Simulation summary

r²SCAN run on Mn₂Al₃ (P4₁32) finished: ρ = 4.54 g/cm³, formation energy ΔEcp relative to the most competing phases = 92 meV per atom, cohesive energy = 3.65 eV/atom, density of states at the Fermi energy = 0.42 per eV per atom
r²SCAN run on ordered CdTe₀.₂Se₀.₈ (P3m1), temperature: 300, doping: 20 finished: p-type PF_max (best axis, 300 K, τ = 10 fs) = 4.8 μW/(cm K²), p-type PF_best/PF_worst at room temperature and the optimal doping for the best axis = 1000